Calculated properties

DFT (r2SCAN) predicts that triclinic sodium nickel zirconium sulfide (Na$_{2}$Ni$_{2}$ZrS$_{4}$) (P$\bar{1}$) has a net moment of 0.00 μB per atom.

DFT (r2SCAN) gives hexagonal Ti$_{5}$ZnSn$_{3}$ intermetallic (P6$_{3}$/mcm) a net moment of 0.00 μB per atom.

r2SCAN+rVV10 gives monoclinic sodium protactinium chloride (NaPaCl$_{5}$) (C2/c) a net moment of 0.00 μB per atom.

DFT (r2SCAN) predicts that triclinic cerium protactinium oxide (CePa$_{9}$O$_{20}$) (P$\bar{1}$) has a net moment of 0.23 μB per atom.

r2SCAN+U+rVV10 gives rhombohedral cesium magnesium nickel bromide (Cs$_{2}$MgNiBr$_{6}$) (R$\bar{3}$m) a net moment of 0.00 μB per atom.

DFT (r2SCAN) gives KHg2PdF8 (P-1) a net moment of 0.00 μB per atom.

DFT (r2SCAN) predicts that monoclinic caesium ozonide (P2$_{1}$/c) has a net moment of 0.00 μB per atom.

DFT (r2SCAN) predicts that hexagonal MgCo$_{2}$ intermetallic (P6$_{3}$/mmc) has a net moment of 1.07 μB per atom.